Formula; System; Functional; Remark; Core-level Ir 4f7/2 binding energy (from the Fermi level, calibrated to one measured line) [eV]; Core-level Ir 4f7/2 binding-energy shift (relative to the substrate's own line) [eV]; Initial-state part of the Ir 4f7/2 shift (relative to the substrate's own line) [eV]; Final-state (screening) part of the Ir 4f7/2 shift (relative to the substrate's own line) [eV]
adsorbate-free Ir(111); "surface Ir atom (bonded to 9 Ir, and to Mo of the adsorbate; 0.1 Å above the adsorbate-free surface's top heavy atom; one of 2 alike) beside the adsorbed product of the step MoO2Cl* → MoO2* + Cl* (earlier: MoO2Cl2 dissociates at its bond to Cl), adsorbate coverage of 0.98 per nm²"; r2SCAN ΔSCF on r2SCAN+rVV10 geometries; "its lab check passed, but had no case like this; the product may have lower forms"; 60.53; -0.28; -0.42; 0.14